{"formula": "a-SiO2 with OH coverage of 4.1 nm⁻²", "case": "Al atom (bonded to 3 N, and to O of the surface) of intact adsorbed Al(NMe2)3, coverage 0.69 per nm²", "xc": "r2SCAN ΔSCF on r2SCAN+rVV10 geometries", "remark": "not checked against measurements; one small patch, and a learned potential made the glass; the surface is metastable, as it has a lower form; at best metastable, as a reacted form is lower", "core-level Al 2p3/2 binding-energy shift (relative to Al bonded to 3 N in gaseous Al(NMe2)3) [eV]": 0.73, "initial-state part of the Al 2p3/2 shift (relative to Al bonded to 3 N in gaseous Al(NMe2)3) [eV]": 1.33, "final-state (screening) part of the Al 2p3/2 shift (relative to Al bonded to 3 N in gaseous Al(NMe2)3) [eV]": -0.60}
{"formula": "amorphous Al2O3 surface with F at an areal density of 7.2 atoms/nm²", "case": "surface Al atom (bonded to F and 3 O, and to N of the adsorbate; 1.6 Å below the adsorbate-free surface's top heavy atom) beside intact adsorbed SiH(NMe2)3, coverage 0.90 per nm²", "xc": "PBEsol ΔSCF on r2SCAN+rVV10 geometries", "remark": "its lab check passed, but had no case like this; one small patch, and a learned potential made the glass; the surface is metastable, as it has a lower form", "core-level Al 2p3/2 binding-energy shift (relative to the substrate's own line) [eV]": 0.30}
{"formula": "pristine NiAl (110) facet", "case": "surface Al atom (bonded to 6 Ni and 4 Al, and to Co of the adsorbate; level with the adsorbate-free surface's top heavy atom) beside intact adsorbed CoCp(CO)2, coverage 1.08 per nm²", "xc": "r2SCAN ΔSCF on r2SCAN+rVV10 geometries", "remark": "its lab check passed, but had no case like this", "core-level Al 2p3/2 binding-energy shift (relative to the substrate's own line) [eV]": -0.07, "initial-state part of the Al 2p3/2 shift (relative to the substrate's own line) [eV]": 0.08, "final-state (screening) part of the Al 2p3/2 shift (relative to the substrate's own line) [eV]": -0.15}
{"formula": "pristine RuAl (110) facet", "case": "surface Al atom (bonded to 6 Ru and 2 Al, and to O of the adsorbate; 0.2 Å above the adsorbate-free surface's top heavy atom) beside reacted AlMe2(OiPr) (split into C4H10AlO (on Al and Ru) and CH3 (on Ru)), coverage 1.00 per nm²", "xc": "r2SCAN ΔSCF on r2SCAN+rVV10 geometries", "remark": "its lab check passed, but had no case like this; other products may be lower", "core-level Al 2p3/2 binding-energy shift (relative to the substrate's own line) [eV]": 0.71, "initial-state part of the Al 2p3/2 shift (relative to the substrate's own line) [eV]": 0.74, "final-state (screening) part of the Al 2p3/2 shift (relative to the substrate's own line) [eV]": -0.03}
{"formula": "pristine AlN (10-10) facet", "case": "surface Al atom (bonded to 3 N, and to Cl of the adsorbate; 0.1 Å below the adsorbate-free surface's top heavy atom) beside intact adsorbed SiMe3Cl, coverage 1.08 per nm²", "xc": "HSE06 ΔSCF on r2SCAN+rVV10 geometries", "remark": "its lab check passed, but had no case like this; at best metastable, as a reacted form is lower", "core-level Al 2p3/2 binding-energy shift (relative to the substrate's own line) [eV]": 0.75}